DFT results

Within r²SCAN+rVV10, the reaction MoOF4 → MoOF3* + F* at a full inhibitor layer of acetic acid (bound by AcOH → C2H3O2* + ½ H2; 7.4 per nm²) on bare W(110) slab (lateral cell area: 1.48 nm²) (remark: an unconfirmed saddle; its electronic state is in doubt; the inhibitors move aside, over an unknown barrier) is found to have a net Bader charge of the reacting W atom at the TS of 0.39 e, a net Bader charge of the reacting Mo atom at the TS of 2.71 e and a net Bader charge of the reacting F atom at the TS of -0.73 e.

The reaction WCl4* → WCl3* + Cl* (further dissociation; following WCl5 → WCl4* + Cl*; the grafted W is bonded to four Mo of the surface) on uncovered Mo(110) surface (1.12 nm² slab cell) was studied in r²SCAN+rVV10, where its net Bader charge of the reacting W atom at the saddle point equals 0.73 e and its net Bader charge of the reacting Cl atom at the saddle point equals -0.64 e.

The reaction aniline → NHPh* + H* (by N-H scission) on bare WC(0001), ending in W (lateral cell area: 0.88 nm²) was studied in r²SCAN+rVV10, where its net Bader charge of the reacting W atom at the TS equals 1.00 e, its net Bader charge of the reacting N atom at the TS equals -1.20 e and its net Bader charge of the reacting H atom at the TS equals 0.00 e.

Within r²SCAN+rVV10, the reaction Ru(cymene)(chd) → C16H21Ru* + H* (by C-H scission; Ru(cymene)(chd) = (1,3-cyclohexadiene)(p-cymene)ruthenium) on amorphous WO3 with 4.1 OH per nm² (a model of tungsten's native oxide) (1.46 nm² cell) (remark: one patch of a glass that a learned potential made) is found to have a net Bader charge of the reacting W atom at the TS of 2.86 e, a net Bader charge of the reacting O atom at the TS of -0.98 e, a net Bader charge of the reacting C atom at the TS of -0.43 e and a net Bader charge of the reacting H atom at the TS of 0.34 e.

Within r²SCAN+rVV10, the reaction O-WF5* + ZnEt2 → O-WEtF4* + ZnEtF (ligand swap with a co-reactant; following O-H* + WF6 → O-WF5* + HF; the grafted W is bonded to one O of the surface) on α-cristobalite SiO2(101) with 4.9 single silanols per nm² (1.63 nm² cell) is found to have a net Bader charge of the reacting W atom at the saddle point of 3.30 e, a net Bader charge of the reacting F atom at the saddle point of -0.68 e, a net Bader charge of the reacting Zn atom at the saddle point of 0.95 e and a net Bader charge of the reacting C atom at the saddle point of -0.39 e.

Within r²SCAN+rVV10, the reaction WCl5 → WCl4* + Cl* (dissociative adsorption) on uncovered Ir(111) surface (1.02 nm² slab cell) is found to have a net Bader charge of the reacting W atom at the saddle point of 1.81 e and a net Bader charge of the reacting Cl atom at the saddle point of -0.41 e.